Simulation summary

Formula & Space group & Functional & Result & measured \\
\hline
SrAgO$_2$ & C2/m & DFT (r2SCAN) & ρ$_{calc}$ 6.09 g/cm^3; energy relative to competing phases 111 meV/atom & - \\
SrCaMn$_2$P$_4$ & Amm2 & DFT (r2SCAN) & ρ$_{calc}$ 3.64 g/cm^3; cohesive energy 3.93 eV atom⁻¹ & - \\
lithium monophosphide & Pna2$_1$ & DFT (r2SCAN) & ρ$_{calc}$ 1.67 g/cm^3; energy relative to competing phases 60 meV/atom; cohesive energy 3.03 eV atom⁻¹ & LiP (LiAs type, P21/c): density = 2.022 g/cm³ (single crystal, X-ray density, X-ray diffraction) \\
Ca$_2$Fe$_2$IrO$_8$ & C2 & DFT (r2SCAN) & ρ$_{calc}$ 5.27 g/cm^3; energy relative to competing phases 40 meV/atom; cohesive energy 5.26 eV atom⁻¹ & - \\
Li$_2$CuGe & F$\bar{4}$3m & DFT (r2SCAN) & ρ$_{calc}$ 4.83 g/cm^3; energy relative to competing phases -28 meV/atom; cohesive energy 3.06 eV atom⁻¹; density of states at the Fermi level 0.25 per eV per atom & - \\
BaSiOSe$_2$ & P2$_1$2$_1$2$_1$ & DFT-PBE & ρ$_{calc}$ 4.19 g/cm^3; energy relative to competing phases 39 meV/atom; cohesive energy 4.79 eV atom⁻¹ & - \\
MnCo$_2$ & I4/mmm & DFT (r2SCAN) & ρ$_{calc}$ 8.22 g/cm^3; energy relative to competing phases -50 meV/atom; cohesive energy 4.36 eV atom⁻¹; density of states at the Fermi level 0.21 per eV per atom & - \\
La$_2$Ir$_8$B$_7$ & P1 & DFT-PBE & ρ$_{calc}$ 13.43 g/cm^3; energy relative to competing phases 47 meV/atom; cohesive energy 7.05 eV atom⁻¹; density of states at the Fermi level 0.51 per eV per atom & - \\
NbNiB & Pnma & DFT-PBE & ρ$_{calc}$ 8.10 g/cm^3; energy relative to competing phases -7 meV/atom; cohesive energy 6.59 eV atom⁻¹; density of states at the Fermi level 0.17 per eV per atom & - \\
Cs$_2$RhH$_5$ & P4/mmm & DFT (r2SCAN) & ρ$_{calc}$ 3.86 g/cm^3; cohesive energy 2.59 eV atom⁻¹ & - \\
SrSc2Ac2O7 & I4/mmm & DFT-PBE & ρ$_{calc}$ 6.84 g/cm^3; energy relative to competing phases 40 meV/atom; cohesive energy 6.58 eV atom⁻¹ & - \\
Mn$_2$TaGa & Fm$\bar{3}$m & DFT (r2SCAN) & ρ$_{calc}$ 10.29 g/cm^3; cohesive energy 4.46 eV atom⁻¹; density of states at the Fermi level 0.68 per eV per atom & - \\
YMgAl & P$\bar{6}$2m & DFT-PBE & ρ$_{calc}$ 3.27 g/cm^3; energy relative to competing phases -14 meV/atom; cohesive energy 3.38 eV atom⁻¹; density of states at the Fermi level 0.19 per eV per atom & - \\
Re4AsP3 & R3 & DFT (r2SCAN) & ρ$_{calc}$ 12.99 g/cm^3; energy relative to competing phases 147 meV/atom; cohesive energy 5.58 eV atom⁻¹ & - \\
monoclinic Cs₄CrReP₄ & C2/m, No. 12 & r²SCAN+rVV10 & ρ$_{calc}$ 4.58 g/cm^3; cohesive energy 3.41 eV atom⁻¹; density of states at the Fermi level 0.461 per eV per atom & - \\
SrHgIn$_3$ & I4mm & DFT (r2SCAN) & ρ$_{calc}$ 7.53 g/cm^3; energy relative to competing phases -17 meV/atom; cohesive energy 2.32 eV atom⁻¹; density of states at the Fermi level 0.23 per eV per atom & - \\
K$_2$PtI$_5$ & P4/m & r²SCAN+rVV10 & ρ$_{calc}$ 4.58 g/cm^3; energy relative to competing phases 55 meV/atom; cohesive energy 2.80 eV atom⁻¹ & - \\
CsCoO$_2$ & C2 & r²SCAN+U & ρ$_{calc}$ 4.91 g/cm^3; energy relative to competing phases 119 meV/atom & - \\
Ag$_2$FeO$_4$ & Pnma & r²SCAN+U & ρ$_{calc}$ 6.28 g/cm^3; energy relative to competing phases 196 meV/atom; density of states at the Fermi level 0.30 per eV per atom & - \\
BaTiSe3 & Pna21 & DFT (r2SCAN) & ρ$_{calc}$ 5.31 g/cm^3; energy relative to competing phases 3 meV/atom; cohesive energy 4.62 eV atom⁻¹; density of states at the Fermi level 0.04 per eV per atom & - \\
LaIrGe & I41md & DFT-PBE & ρ$_{calc}$ 9.73 g/cm^3; energy relative to competing phases -18 meV/atom; cohesive energy 5.93 eV atom⁻¹; density of states at the Fermi level 0.46 per eV per atom & - \\
Li$_2$Zn(CO$_3$)$_2$ & R$\bar{3}$ & r²SCAN+rVV10 & ρ$_{calc}$ 3.38 g/cm^3; energy relative to competing phases 17 meV/atom; cohesive energy 5.24 eV atom⁻¹ & - \\
Li$_2$NiH$_6$ & P$\bar{3}$m1 & DFT (r2SCAN) & ρ$_{calc}$ 1.59 g/cm^3; energy relative to competing phases 52 meV/atom; cohesive energy 2.64 eV atom⁻¹ & - \\
SrPdTl$_2$ & Cmcm & r²SCAN+rVV10 & ρ$_{calc}$ 9.93 g/cm^3; energy relative to competing phases -29 meV/atom; cohesive energy 3.27 eV atom⁻¹; density of states at the Fermi level 0.50 per eV per atom & - \\